Calculated properties

Within rVV10, ordered Hf0.5Ti0.5Se2 [No. 12] (lattice parameters set to HfSnSe4 values) (remark: without LO-TO splitting) is found to have a highest-frequency Γ mode without LO–TO splitting of 219 cm^-1. ZrSiC2 [No. 31] was studied in PBEsol (remark: without LO-TO splitting), where its highest-frequency Γ mode without LO–TO splitting equals 852 cm^-1. MnBeZn2O4 [No. 121] (uniaxially strained by -2.4% along [110], zero transverse strain) was studied in HSE06 (remark: without LO-TO splitting), where its highest-frequency Γ mode without LO–TO splitting equals 694 cm^-1. Cd3SnS4 [No. 121] was studied in r2SCAN (remark: without LO-TO splitting), where its highest-frequency Γ mode without LO–TO splitting equals 279 cm^-1. SrNiSO6 [No. 149] was studied in r2SCAN (remark: without LO-TO splitting), where its highest-frequency Γ mode without LO–TO splitting equals 778 cm^-1. RaBaSe2 [No. 166] was studied in SOGGA (remark: without LO-TO splitting), where its highest-frequency Γ mode without LO–TO splitting equals 132 cm^-1. V3PtN [No. 221] was studied in r2SCAN (remark: without LO-TO splitting), where its highest-frequency Γ mode without LO–TO splitting equals 708 cm^-1. V3B4 [No. 71] (-2% strain applied along the [100] axis) was studied in PET-OMat-S (machine-learned potential) (remark: without LO-TO splitting), where its highest-frequency Γ mode without LO–TO splitting equals 892 cm^-1. Sc4PdNi2Cu [No. 166] ((10-10) in-plane biaxial strain of -0.5%) was studied in PBEsol (remark: without LO-TO splitting), where its highest-frequency Γ mode without LO–TO splitting equals 260 cm^-1. Within HSE06, TaRh2B4 [Immm] (remark: without LO-TO splitting) is found to have a highest-frequency Γ mode without LO–TO splitting of 763 cm^-1. Ti5ZnAl4 [P4/mmm] was studied in PBEsol (remark: without LO-TO splitting), where its highest-frequency Γ mode without LO–TO splitting equals 315 cm^-1. NaMg2AlS4 [No. 121] ((100) in-plane biaxial strain of +1.2%) was studied in r2SCAN (remark: without LO-TO splitting), where its highest-frequency Γ mode without LO–TO splitting equals 436 cm^-1. Hg4ZnSe2Te3 [No. 44] (strained +4.5% in shear between [001] and [010]) was studied in PET-OMAD-S (machine-learned potential) (remark: without LO-TO splitting), where its highest-frequency Γ mode without LO–TO splitting equals 183 cm^-1. Ga2Sb [No. 194] (+1.2% strain applied along the [0001] axis) was studied in r2SCAN (remark: without LO-TO splitting), where its highest-frequency Γ mode without LO–TO splitting equals 131 cm^-1. Al6P2As3Sb [Pmm2] was studied in PBEsol (remark: without LO-TO splitting), where its highest-frequency Γ mode without LO–TO splitting equals 427 cm^-1. CsMgAs [No. 129] was studied in PET-OMAD-S (machine-learned potential) (remark: without LO-TO splitting), where its highest-frequency Γ mode without LO–TO splitting equals 279 cm^-1.